Calculated properties

1. amorphous indium gallium zinc oxide with an atomic ratio of In:Ga:Zn = 1:3:2, In atom (neighbours O at 2.05, 2.06 and 2.21 Å; H at 1.73 Å; nearest metal Ga at 3.05 Å; 1.73 Å from the defect) at interstitial H (charge -1; as H on metal; nearest metals In at 1.7 Å, Zn at 1.9 Å, Ga at 2.3 Å, Ga at 2.9 Å and In at 3.3 Å): r²SCAN (remark: such values missed their lab check, which had only other elements; a learned potential made the glass; usually not the lowest form at this charge) QCC C_Q for In-115 380 MHz, asymmetry parameter of the nuclear quadrupole interaction 0.86
2. the reaction MoO2Cl2* + SiH3* → MoO2Cl* + SiH3Cl* on Si-terminated tetragonal MoSi2(112): rev-vdW-DF2 (remark: this method missed its lab check; only an estimate, as no saddle converged) transition-state energy relative to the separately adsorbed reactants 3.23 eV
3. V_O near the orthorhombic Hf₀.₅Zr₀.₅O₂(100)/amorphous SiO₂ interface, 1.8 Å into the amorphous SiO2 from interface 1, total charge 0, reaction: Si-Si + H2 → Si-H + H-Si: r²SCAN (remark: one path at one site in one model; not checked against measurements) relative energy of the initial state (zero: separated neutral site and H₂ gas molecule) 0.15 eV, ΔE_TS vs. neutral site + H₂(g) 2.49 eV
4. the gas-phase dissociation Ru(EtCp)(CO) → Ru(EtCp) + CO: ωB97M-V//ωB97X-D3(BJ) (remark: not checked against measurements; far from the other functionals) ΔE_diss(0 K) 2.22 eV
5. a shorted capacitor of tetragonal (P4mm) BaTiO3 (001) between Cr(001) electrodes, 17 cation planes thick, ending in BaO, bcc Cr strained to fit the film, abrupt single-domain model, polarity named as it started: RPBE on r2SCAN+rVV10 geometries (remark: the same calculation in HSE06 missed its lab check; the film lost most of its polarization as it relaxed; carriers spilled into the film in r2SCAN+rVV10, so barriers and fields reflect a pinned band edge, not the interface; rough, as the potential in the film isn't linear) electron Schottky barrier height with polarization pointing away from the interface -0.47 eV, n-type SBH (polarization into the interface) -0.48 eV, hole Schottky barrier height with polarization pointing away from the interface 2.30 eV, p-type SBH (polarization into the interface) 2.31 eV
6. NbC (Fm3̄m), cleavage along the (211) plane, a cut that shares one atomic plane's atoms between the two sides, with C outermost on one side and Nb on the other: r²SCAN (remark: r2SCAN probably overstates the clean faces' magnetism; this cut was chosen for its relaxed work, and a flat one may break fewer bonds) unrelaxed separation energy at an opening displacement of 1.4 Å 5.817 J m⁻², unrelaxed separation energy at an opening displacement of 1.9 Å 6.988 J m⁻², unrelaxed separation energy at an opening displacement of 2.6 Å 7.787 J m⁻², unrelaxed separation energy at an opening displacement of 3.6 Å 8.177 J m⁻², ideal work of separation (rigid, fully separated) 8.344 J m⁻²
7. ZnInGaO₄ (R3m), Cd at the Ga position (Cd_Ga), Δμ_i = 0 for all elements, relative to the elemental phases: HSE06 (remark: not checked against measurements) ΔH_f (E_F = E_VBM + E_g/2) 3.90 eV, preferred defect charge q with the electron chemical potential at mid-gap -1 e, formation energy (charge 0, Fermi level at VBM) 4.58 eV, formation energy (charge -1, Fermi level at VBM) 5.42 eV
8. second intermediate in the aqueous cleavage of the In-O bond of In(OH)2(H2O)-OGa(OH)2(H2O) (a cluster model of an oxide of In, Ga, Zn or Sn, such as IGZO or ITO) by H3PO4, 3 further explicit waters, etchant at 1 mol/L, a path on which the metal first binds the new group; at this point: with the bond whole and a new group other than water on the metal: B3LYP-D4/C-PCM internuclear distance of the scissile In–O bond to the leaving group 2.171 angstrom
9. breaking of the Si-O bond of Si(OH)₃-OH with HF as the aqueous etchant, microsolvated by 3 extra waters, 1 mol/L etchant, associative route: PBE0-D3(BJ)/SMD//B3LYP-D4 (remark: this method missed its lab check) ΔG of the reactant complex vs. separated reactants (25 °C) 12.0 kJ mol⁻¹, ΔG of TS1 for Si-F bond formation at 25 °C with respect to the separate reactants 66.2 kJ mol⁻¹, G(first intermediate, adduct) − G(separated reactants) at 25 °C 33.0 kJ mol⁻¹, free energy of intermediate 2 (an adduct) with respect to the isolated reactants at 25 °C 22.4 kJ mol⁻¹, relative Gibbs energy of TS3 (Si-O scission, 25 °C, separated reactants = 0) 31.5 kJ mol⁻¹, ΔG of the product complex vs. separated reactants (25 °C) -5.9 kJ mol⁻¹
10. acetic acid adsorbed on bare TiN(111), ending in Ti, molecular adsorption, coverage 1.08 nm⁻²: r2SCAN+rVV10 in VASP (remark: this method missed its lab check; the slab's magnetism is unchecked; the slab's magnetism is probably much exaggerated; at best metastable, as a reacted form is lower in r2SCAN+rVV10) electronic adsorption energy ΔE_ads, exothermic negative -3.18 eV
11. complexation reaction [WO₃(O₂)]²⁻ + H₂O₂ = [WO(O₂)₂(OH)₂]²⁻ in water, ligand, in any protonation state: peroxide: ωB97M-V/SMD//B3LYP-D4 with 12 explicit outer waters plus a DLPNO-CCSD(T) correction found without them (remark: not checked against measurements, and ωB97M-V/SMD's mean absolute error on binding constants is 1.8 log units) decimal logarithm of the equilibrium constant K at 25 °C 2.8
12. bare tungsten(110), reaction benzotriazole → C6H4N3* + H* (by C-H scission), 10 Pa gas pressure, 1.13 nm² cell: transition-state theory on r2SCAN+rVV10 (remark: this method missed its lab check on sticking probabilities; assumes that the H is carried off; with estimated vibrations) log10 of the site-normalised net rate (s⁻¹) at 150 °C, parallel reactions not considered 4.4, log10 of the site-normalised net rate (s⁻¹) at 250 °C, parallel reactions not considered 4.3, log10 of the site-normalised net rate (s⁻¹) at 350 °C, parallel reactions not considered 4.3, log10 of the site-normalised net rate (s⁻¹) at 450 °C, parallel reactions not considered 4.3
13. intermediate formed when MoOCl₃ undergoes gas-phase ligand exchange with AlH₃ to yield MoH(O)Cl₂ and AlH₂Cl, doublet, with both the old and the new bonds: ωB97M-V//ωB97X-D3(BJ) (remark: not checked against measurements) H(298 K) − ΣH(free reactants, 298 K) -149.9 kJ mol⁻¹
14. one Ir adatom on strained Cu(110) (ε_xx = ε_yy = +3%): r2SCAN+rVV10 (remark: this method missed its lab check on metal adatoms; one such structure, met by chance) adsorption energy from the free atom, once it has entered or rearranged the surface -6.273 eV
15. WC (P6̄m2), isolated [101̄0] wire in vacuum, 0.97 nm in diameter,, 36 atoms/cell, cell formula W₁₈C₁₈, 300 K, I ∥ wire axis: r²SCAN (remark: not checked against measurements; a slightly lower magnetic state may exist) ballistic conductance at E − E_F = -0.2 eV 2.35 G₀, ballistic conductance at E − E_F = -0.1 eV 1.68 G₀, ballistic conductance at E − E_F = +0.1 eV 3.38 G₀, ballistic conductance at E − E_F = +0.2 eV 2.38 G₀
16. SiH₃Br* on Si-terminated TiSi₂(021) (C49 phase, cell with a < c < b): rev-vdW-DF2 (remark: some starts fell apart, so it may be short-lived) d(Si_ads–Ti_surf), shortest 3.08 angstrom, d(H_ads–Ti_surf), shortest 1.92 angstrom, largest Si-H bond length inside the adsorbate 1.54 angstrom, adsorbate Si–Br bond length 2.25 angstrom
17. a-SiO₂ (4.1 OH/nm²), reaction O-H* + Ru(tmm)(CO)3 → O-Ru(CO)3(tmm·H)* (Ru(tmm)(CO)3 = tricarbonyl(trimethylenemethane)ruthenium), 10 Pa gas pressure, 1.45 nm² cell: transition-state theory on ωB97M-V//r2SCAN+rVV10 (remark: r2SCAN+rVV10 missed its lab check on sticking probabilities; one patch of a glass that a learned potential made; the reference surface relaxed to a lower form; the slab has a lower form) Arrhenius activation energy E_a with the adsorbed state as initial state, T = 250 °C 0.90 eV, decadic logarithm of the rate coefficient in s⁻¹ for reaction out of the adsorbed state at 250 °C 3.3, log10(k_−1/s⁻¹) for the reverse step at 250 °C 0.9, log₁₀ of the forward reaction rate per surface site (s⁻¹) at 250 °C, back reaction ignored -2.7
18. bare Ru(0001), band of the Hf-Cl stretch of Cl bonded to Hf (one mode per cell) at the reacting site after the step HfCl4 → HfCl3* + Cl*, 1.0 nm² cell: r2SCAN+rVV10 (remark: not checked against measurements; the product may have lower forms) infrared band strength per cell for out-of-plane polarisation 25 km/mol
19. CoSi₂ (Fm3̄m), Ni diffusion by exchange with a vacancy, occupying the Co lattice site, associated with a missing Co atom: RPBE on r2SCAN geometries (remark: the same calculation in r2SCAN missed its lab check; an upper bound) activation energy of diffusion at a fixed vacancy concentration 2.41 eV
20. surface reaction HCN_ads → CN_ads + H_ads on RhAl(110), Al/Rh termination: harmonic transition-state theory on r2SCAN+rVV10//rev-vdW-DF2 (remark: the same calculation in rev-vdW-DF2 missed its lab check on barriers) log₁₀ of the forward rate constant k_f (s⁻¹) at 200 °C 5.9, log₁₀ of the forward rate constant k_f (s⁻¹) at 300 °C 7.4, log₁₀ of the forward rate constant k_f (s⁻¹) at 400 °C 8.5, log10 of the reverse rate constant in s⁻¹ at 300 °C, per site at unit coverages 3.8, log10 of the reaction probability per incident gas molecule at 300 °C 0.0
21. α-AlF₃(011̄2) carrying one AlF₃ adspecies, reaction Al* + 3 F* + C2H6(g) → AlF2(C2H5)(g) + HF(g) at the added Al atom (originally bonded to 5 F), 1.92 nm^2 surface supercell: r2SCAN+rVV10 (remark: this method missed its lab check on which materials etch) ΔE_rxn per atom removed (overall reaction) 5.38 eV
22. BN* + * → B* + N* on Al/Ir-terminated IrAl(110), with * a surface site: harmonic transition-state theory on r2SCAN+rVV10//rev-vdW-DF2 (remark: the same calculation in rev-vdW-DF2 missed its lab check on barriers) log₁₀ of the forward rate constant k_f (s⁻¹) at 200 °C -5.2, log₁₀ of the forward rate constant k_f (s⁻¹) at 300 °C -2.0, log₁₀ of the forward rate constant k_f (s⁻¹) at 400 °C 0.3, log10 of the reverse rate constant in s⁻¹ at 300 °C, per site at unit coverages 3.0
23. ZnEt2 adsorbed on fluorinated β-Ga2O3(010), with 2.9 terminal F and 8.7 bridging F per nm², coverage 0.73 per nm², reacted: split into ZnC2H5 (on F) and C2H5 (on Ga), 1 Zn-C bond opened: r2SCAN+rVV10 (remark: not checked against measurements; the surface is metastable, as it has a lower form; other products may be lower) reaction energy for chemisorption from the gas, with reaction at the surface (negative = exothermic) -2.75 eV
24. a-Al₂O₃ (7.2 OH/nm²), reaction HfCp(OMe)3 → Hf(C5H5)(OMe)2* + OMe* (HfCp(OMe)3 = (cyclopentadienyl)trimethoxohafnium), simulation cell cross-section 1.11 nm²: r2SCAN+rVV10 (remark: not checked against measurements; one patch of a glass that a learned potential made; the slab has a lower form) ΔE, separated reactants → adsorbed products -1.76 eV
25. La-doped antipolar orthorhombic Pbca HfO₂ with 12.5% La on the cation sites and 3.12% charge-compensating O vacancies on the O sites, zero stress, one Hf₂₈La₄O₆₂ special quasirandom structure (SQS): HSE06 on r2SCAN+rVV10 geometries (remark: not checked against measurements) calculated band-gap energy (counting any defect levels) 5.48 eV
26. the reaction MoF2* + H* → MoF* + HF* on Mo(111): optB88-vdW//rev-vdW-DF2 (remark: this method puts whole depositions too far uphill) ΔE_rxn (species adsorbed separately) 1.70 eV
27. the second transition state in the aqueous cleavage of the Si-O bond of Si(CH3)(OH)2-OSi(OH)3 (a cluster model of a low-k organosilicate) by H3PO4, 3 further explicit waters, etchant at 1 mol/L, associative path; at this point: Si-O breaks and H transfer: ωB97M-V/SMD//B3LYP-D4 Wiberg index of the scissile Si–O bond to the leaving group 0.42, intrinsic atomic orbital (IAO) charge on the Si center 1.77 e, IAO charge q(O) of the leaving atom -0.95 e
28. bare MgO(100), reaction Mg* + Hacnac(g) → Mg(acnac)* + H* (on O) (acnac = 4-iminopent-2-en-2-olate) at a top Mg atom (originally bonded to 5 O), 1.41 nm² cell: r2SCAN+rVV10 (remark: not checked against measurements) reaction energy of the ligand uptake step -1.00 eV
29. the aqueous cleavage of the Ge-Ge bond of GeH(GeH3)F-GeH3 (a cluster model of germanium) by HF2⁻, 3 further explicit waters, etchant at 1 mol/L, associative path: ωB97M-V/SMD//B3LYP-D4 (remark: this method missed its lab check; ωB97M-V's barriers for Ge and SiGe are far above those from measured etch rates) ΔG‡ at 25 °C (maximum rise in G from the reactants or any prior minimum) 137.5 kJ mol⁻¹, log10 of the Eyring rate constant per bond (s⁻¹) at 25 °C and 1 M etchant -11.3, log_10 of the per-bond second-order Eyring rate constant (M⁻¹ s⁻¹) at 25 °C in the dilute limit -11.3
30. gaseous TeEtF, name: ethylfluorotellurium: ωB97X-D3(BJ) distance between the central Te atom and a coordinating C atom 2.116 angstrom, Te–F distance 1.922 angstrom, angle C-Te-F 93 °
31. gaseous Ti(NCO)4⁻, doublet, anion of: tetrakis(isocyanato)titanium: ωB97X-D3(BJ) vibrational zero-point energy 1.417 eV
32. the first intermediate in the aqueous cleavage of the Si-C bond of SiF3-CH3 (a cluster model of a low-k organosilicate) by water, 4 further explicit waters, in pure water, associative path; at this point: adduct: ωB97M-V/SMD//B3LYP-D4 Wiberg index of the scissile Si–C bond to the leaving group 0.80, intrinsic atomic orbital (IAO) charge on the Si center 1.93 e, IAO charge q(C) of the leaving atom -0.94 e, Wiberg bond index of the newly formed Si–O bond 0.41